Ti$_{2}$FeRuAl$_{4}$ (P$\bar{4}$m2, #115) by HSE06 -> theoretical bandgap energy 0.65 eV
Sc2C (R-3m), (10-11) surface, 14.1 Å film by PET-OMat-S (machine-learned potential) -> surface energy 1.21 J/m2
SnSiGe2 (Pmm2), neutral Ge vacancy (site 3 of 6), 32-atom cell, from the pure elements by r²SCAN (remark: doubtful) -> formation energy E$_{f}$ 2.56 eV
Ca$_{8}$Bi$_{3}$AsO$_{2}$ (Amm2, #38) by HSE06 -> theoretical bandgap energy 1.64 eV
Cr$_{2}$TiHf$_{2}$N$_{5}$ (R$\bar{3}$m, #166), neutral Cr-on-Ti antisite defect, calculated in a cell of 40 atoms by r²SCAN -> average outward relaxation of the first-neighbor shell around the defect -0.019 Å, largest displacement of a host atom 0.025 Å
Y6AuAg5 (P2/m) by SOGGA -> average DOS within approximately ±0.4 eV of the Fermi level 0.772 states/eV per atom
Ba$_{4}$Cu$_{3}$Zn (Pmm2, #25) by HSE06 -> average DOS within approximately ±0.4 eV of the Fermi level 0.642 states/eV per atom
Li$_{2}$RuBr$_{6}$ (P$\bar{3}$1m, #162) by r2SCAN+D3(BJ)-ATM -> heat of formation -1.16 eV per atom
In5AlP4Sb2 (Pmm2), neutral P-on-In antisite (next to 2 P and 2 Sb), 24-atom cell by r²SCAN -> total magnetic moment per cell 0.000 μ_B, maximum spin magnetic moment on a single atom 0.000 μ_B
Ti$_{2}$Al$_{3}$ (I4/mmm, #139), (100) surface, 5.6 Å thin film by r²SCAN -> average nearest-neighbor distance 2.703 Å, z$_{max}$ − z$_{min}$ of the slab's atomic positions 5.614 Å, shortest nearest-neighbor distance 2.637 Å
VCo3 (Pm-3m), Al substituting for V, 1 in 8 by MACE-MPA-0 (machine-learned potential) -> ΔE$_{sub}$ -0.35 eV
Ag$_{2}$Cu$_{4}$BiAsSe$_{8}$ (Amm2, #38) by HISS (remark: doubtful) -> theoretical bandgap energy 0.40 eV